Calculated properties

Task: estimate the r2SCAN + T-matrix and Boltzmann transport result for Cr on Ga's site in beta-Ga2O3 [C2/m] (octahedral Ga site, charge +1, 2 unpaired electrons, no free-carrier scattering, 1e20 defects/cm³) (remark: this method missed its lab check on dopants that give free carriers; the defect's scattering is probably a little low; leaves out scattering by the defect's spin or reorientation; the change in the bonds probably reaches beyond the atoms calculated).
Answer: avg. phonon-defect relaxation rate 1/τ_def (f = 1.5 THz) 2.2 ns⁻¹, avg. phonon-defect relaxation rate 1/τ_def (f = 2 THz) 9.9 ns⁻¹, avg. phonon-defect relaxation rate 1/τ_def (f = 3 THz) 43 ns⁻¹, avg. phonon-defect relaxation rate 1/τ_def (f = 4 THz) 38 ns⁻¹ and avg. phonon-defect relaxation rate 1/τ_def (f = 6 THz) 45 ns⁻¹

Task: estimate the PBEsol (partly with r2SCAN force constants) + T-matrix and Boltzmann transport result for Rh on In's site in ZnInGaO4 [R3m] (ordered model, neutral, 1e20 defects/cm³) (remark: the same calculation in r2SCAN missed its lab check; the real, disordered material conducts heat much less well).
Answer: avg. phonon-defect relaxation rate 1/τ_def (f = 0.5 THz) 0.0059 ns⁻¹, avg. phonon-defect relaxation rate 1/τ_def (f = 1 THz) 0.089 ns⁻¹, avg. phonon-defect relaxation rate 1/τ_def (f = 1.5 THz) 0.49 ns⁻¹, avg. phonon-defect relaxation rate 1/τ_def (f = 2 THz) 1.6 ns⁻¹, avg. phonon-defect relaxation rate 1/τ_def (f = 3 THz) 19 ns⁻¹ and avg. phonon-defect relaxation rate 1/τ_def (f = 4 THz) 36 ns⁻¹

Task: estimate the HSE06 (partly with r2SCAN force constants) + T-matrix and Boltzmann transport result for Cr at the Zn position (Cr_Zn) in B4 zinc oxide (1 × 10^20 defects per cm^3, each with charge +2 and 2 unpaired electrons, no phonon scattering by free carriers) (remark: the same calculation in r2SCAN missed its lab check on dopants that give free carriers; the defect's scattering is probably a little low; leaves out scattering by the defect's spin or reorientation; the longest shear waves are probably too slow).
Answer: avg. phonon-defect relaxation rate 1/τ_def (f = 0.5 THz) 0.018 ns⁻¹ and avg. phonon-defect relaxation rate 1/τ_def (f = 1 THz) 0.23 ns⁻¹

Task: estimate the PBEsol (partly with r2SCAN force constants) + T-matrix and Boltzmann transport result for a substitutional Nb atom (Nb_Ge) in α-germanium (charge state +1, off-site Nb (interstitial–vacancy-like), free-carrier scattering neglected, defect concentration 1×10²⁰ cm⁻³) (remark: the same calculation in r2SCAN missed its lab check on dopants that give free carriers; rough, as its electronic state depends on the k-points; the host's gap nearly or wholly closes in this functional; rough, as an atom is too loosely held to be harmonic; the force constants are rough; sensitive to a small gap between the defect's levels).
Answer: avg. phonon-defect relaxation rate 1/τ_def (f = 0.5 THz) 0.31 ns⁻¹, avg. phonon-defect relaxation rate 1/τ_def (f = 1 THz) 150 ns⁻¹, avg. phonon-defect relaxation rate 1/τ_def (f = 1.5 THz) 56 ns⁻¹, avg. phonon-defect relaxation rate 1/τ_def (f = 2 THz) 110 ns⁻¹, avg. phonon-defect relaxation rate 1/τ_def (f = 3 THz) 150 ns⁻¹ and avg. phonon-defect relaxation rate 1/τ_def (f = 4 THz) 220 ns⁻¹